bare amorphous Al2O3, one impact of a neutral 25 eV Ar atom, incident along the normal, on a line that passes 0.79 Å from O 0.6 Å below the top and 0.88 Å from Al 1.2 Å below the top, slab at 0 K, depths below the host's highest atom, negative above it
functional: r2SCAN molecular dynamics
remark: one trajectory, not a mean; a learned potential made the glass
projectile depth at 1.2 fs: -2.62 Å
projectile depth at 7.1 fs: -1.97 Å
projectile depth at 13.1 fs: -1.32 Å
projectile depth at 19.5 fs: -0.68 Å
projectile depth at 27.5 fs: -0.14 Å
projectile depth at 31 fs: -0.03 Å

reaction Al(N(CH3)2)Br2* → Al(N(CH3)2)Br* + Br* on Al-terminated D023-ZrAl3(110)
functional: harmonic transition-state theory on optB88-vdW//rev-vdW-DF2
remark: the same calculation in rev-vdW-DF2 missed its lab check on barriers
log10 k_fwd (s⁻¹) at 200 °C: 11.7
log10 k_fwd (s⁻¹) at 300 °C: 11.9
log10 k_fwd (s⁻¹) at 400 °C: 12.0
log10 kb (s⁻¹ per site, unit coverages) at 300 °C: 10.9
log10 of the reactive sticking probability at 300 °C: 0.0